DFT results

At the HSE06 hybrid DFT level, Ag₂SiS₃ (P2₁/c) (+3% [010] uniaxial strain) shows a calculated smallest direct gap of 2.691 eV.